As1 Pr1 (P4/mmm) by r2SCAN+rVV10 => formation energy -1.3 eV/atom [observed: As1 Pr1 (NaCl structure, Fm-3m): formation enthalpy = -73.4 kcal/mol]
B1 Fe1 O4 Sr1 (P63) by r2SCAN+U => volumetric mass density 4.17 g/cc, energy relative to competing phases 90 meV per atom